Calculated properties

antifluorite Li₂O by r2SCANh => calculated width of the largest electronic gap close to EF 6.558 eV, calculated energy separation between the highest filled and lowest empty states 6.558 eV; vs experiment: band gap = 8.0 eV (single crystal)